Simulation summary

At the HSE06 hybrid DFT level, BiCrCl6 (C2) (magnetic configuration: parallel) shows a net spin moment of 0.4 μB/atom.

At the PBEsol+SOC level, UCo2Si2 (Fmmm) shows a N(E) within ~0.4 eV of E_F of 1.567 states/eV per atom, a largest on-site spin moment of 0.990 μ_B and a magnitude of the largest atomic orbital magnetic moment of 1.447 μ_B.

According to PET-OMAD-S (machine-learned potential), Ba3LaAg4 (R-3m) has a stiffness matrix element C44 of 10.03 GPa, an isotropic Poisson ratio (VRH) of 0.336, a longitudinal wave velocity of the polycrystalline aggregate of 2.623 km/s, an isotropic aggregate V_S of 1.305 km/s and a Debye temperature derived from elastic moduli of 139.4 K.

At the WC level, Hf4Ru3Co (Pmmm) shows a net spin moment of 0.1 μB/atom.